Simulation summary

Calculations on monoclinic ordered NbI3.5Br0.5 (space group Cm) with r2SCAN+D4 yield a formation energy per atom of -0.6 eV/atom.